First-principles data

Task: estimate the PBE result for a neutral vacant nitrogen site (VN) (next to 1 Al, 2 In and 1 Sc) in scandium indium aluminum nitride (ScInAl$_{2}$N$_{4}$) (space group Pm, #6) (32-atom host supercell, chemical potentials taken from the elemental phases).
Answer: ΔE$_{f}$ 2.45 eV

Task: estimate the PBEsol result for neutral aluminum on the lithium site (AlLi) in LiRhAl$_{2}$ intermetallic (space group I4/mmm, #139) ((001) biaxial strain ε = +2%, 32-atom cell, relative to the pure elements).
Answer: ΔE$_{f}$ 0.81 eV